1. Y4Fe6NiSi9 in C2: r²SCAN (remark: the magnetic order is undecided) maximum atomic magnetic moment μ_max 2.28 μ_B, saturation magnetisation μ_0M_s 0.00 T, spin polarization ratio at the Fermi energy (absolute value) 0.00 %
2. Li5Cu3Mn4O12 in C2/m: r2SCAN+U maximum atomic magnetic moment μ_max 2.66 μ_B, saturation magnetisation μ_0M_s 0.00 T, magnetic energy difference ΔE = E_other − E_FM (lowest-energy other order) -1 meV per magnetic atom
3. KSr2RuTc2O9 in I4/mmm: HSE maximum atomic magnetic moment μ_max 1.56 μ_B, saturation magnetisation μ_0M_s 0.00 T
4. Ba4Sr2Sn3Tc3O18 in P4/mmm: HSE maximum atomic magnetic moment μ_max 1.57 μ_B, saturation magnetisation μ_0M_s 0.00 T, magnetic energy difference ΔE = E_other − E_FM (lowest-energy other order) -318 meV per magnetic atom